DFT results

Within r2SCAN+rVV10, HgSb2 [P-3m1, trigonal] is found to have a modulus of elasticity in shear of 17 GPa and an E-modulus of 44 GPa.

Within DFT-r2SCAN, Mg2ZnSeS2 [Cmc21, orthorhombic] is found to have a bulk modulus B0 of 61 GPa.

A (012)-oriented surface of Sn4(CO3)Cl6·H2O [P21/m, monoclinic] was studied in HSE06, with the vacuum from r2SCAN+rVV10, where its hybrid-functional (HSE06) electron affinity at the most stable facet equals 2.87 eV.

Ti3Ga4 [I4/mmm, tetragonal] was studied in DFT-r2SCAN, where its magnetization M equals 0.00 Bohr magnetons per atom.

Within r2SCAN+U, marokite (CaMn2O4) is found to have a max. atomic moment of 3.30 μB, a μ0M of 0.00 T and an energy advantage of parallel spin alignment over the best alternative arrangement of -33 meV per magnetic atom. Measurements on it find an ordered moment of 3.6 μB (orthorhombic, for Mn, 4.2 K).

A neutral missing oxygen atom (v_O) in Ti5Nb2O14 [P42/mnm, tetragonal] (at the O-rich extreme) was studied in DFT-r2SCAN, where its defect formation energy equals 5.56 eV.

Within DFT-r2SCAN, LiNbO3-type MgGeO3 is found to have a density ρ of 5.09 g/cm3, a formation energy ΔEcp relative to the most competing phases of 79 meV per atom and an E_coh per atom of 5.09 eV atom⁻¹. Experiment gives MgGeO3 (ilmenite, R-3) a density of 4.97 g/cm³.

A (111)-oriented surface of RbPd4S2 [P42/mnm, tetragonal] was studied in DFT-r2SCAN, where its surface energy equals 0.63 J m⁻².

Within DFT-r2SCAN, the (102) surface of PrAgAs2 [P4/nmm] is found to have a r2SCAN energy change on adsorption of H2 without dissociation of -0.15 eV.

A (131)-oriented surface of Ti3ON [C2/m, monoclinic] (slab: large) was studied in BEEF-vdW, on RPBE's structures, where its energy of adsorption Ead of hydrogen at the BEEF-vdW level equals -0.63 eV.

The (0001) surface of MoRu7 [P-6m2] was studied in the study of adsorption in the RPA (on RPBE's orbitals and structures), where its E_top − E_other for CO (RPA, most favorable other site) equals -0.09 eV.

AgBiGeTe3 [Imm2, orthorhombic] was studied in r2SCAN+rVV10, where its density ρ equals 7.55 g/cm3, its formation energy ΔEcp relative to the most competing phases equals 64 meV per atom, its E_coh per atom equals 2.96 eV atom⁻¹ and its Fermi-level density of states equals 0.04 per eV per atom.

Within DFT-r2SCAN, a (10-11)-oriented surface of Y2Cu7 [R-3m, rhombohedral] is found to have a surface energy of 1.42 J m⁻².

Within RPBE, the (001) surface of Ba4PdIn3 [Pmm2] (remark: relaxed again to a c axis 7% longer than its try's) is found to have a ΔE_H (RPBE) of -0.29 eV.

A (101)-oriented surface of AgGaO2 [I-42d, tetragonal] was studied in DFT-r2SCAN, where its surface energy equals 1.04 J m⁻².

Within DFT-r2SCAN, CaIn2P2 [P63/mmc, hexagonal] is found to have a clamped-ion permittivity ε∞ computed with the r2SCAN functional of 10.11.